Calculated properties

hybrid DFT (HSE06) predicts that H at an interstitial site in amorphous In-Ga-Zn oxide (In:Ga:Zn = 1:4:1 at. ratio) (174-atom sample no. 6) (remark: a learned potential made the glass; the activation energy is too high, to judge by measurements) has an effective long-range hopping barrier with the deepest site as energy zero, charge +1 of 1.37 eV.

DFT (r2SCAN) predicts that H interstitial in low-density amorphous InGaZnO4 (5.24 g/cm³) (168-atom sample no. 8) (remark: a learned potential made the glass; the activation energy is too high, to judge by measurements) has an effective long-range hopping barrier with the deepest site as energy zero, charge +1 of 1.25 eV.

DFT (r2SCAN) predicts that interstitial H in non-crystalline Sn-Zn oxide of metal ratio Sn:Zn = 1:2 (154-atom sample no. 2) (remark: a learned potential made the glass; the activation energy is too high, to judge by measurements on In-Ga-Zn oxides) has an effective long-range hopping barrier with the deepest site as energy zero, charge +1 of 1.17 eV.